Computed values

compound; symmetry; case; theory; remark; result
Ba4SSe3; Pmmm; Te substituting for Se (site 1 of 2), 8.33% Te; HSE; -; "lattice constant a 4.664 Å; lattice constant b 6.614 Å; lattice constant c 9.347 Å; mean distance from the doped site to its 6 nearest neighbours 3.419 Å; change in volume per atom 1.212 %"
SrNiGe2; Cmmm; (100) face, film thickness 8.3 Å; GGA-PBEsol; doubtful: the cells may differ in a second way, such as a distortion that only some of them made, so their differences needn't come from the stated change; work function 3.70 eV
CuAuO2; P63/mmc; (10-10) surface, 10.3 Å film; HSE; -; "density of states within about 0.2 eV of the Fermi level 0.198 states/eV per atom; spin polarisation near the Fermi level 27.63 %; largest spin moment on one atom 0.488 μB"
NbMoO4; I-4m2; -; GGA-PBEsol; -; volume 11.1 Å³ per atom
Mn2Co2SiGe; P-6m2; (11-20) face, film thickness 4.0 Å; LDA; -; work function 4.75 eV
NbV6Mo2; C2/m; -; GGA-PBEsol; -; bulk modulus 209 GPa
Y3Pd2; P4/mbm; -; HSE; -; calculated band gap 0.00 eV
Sc3Te4; Cmmm; vanadium on the Sc site (site 1 of 2), 1 of 12 replaced; r²SCAN; -; substitution energy 1.95 eV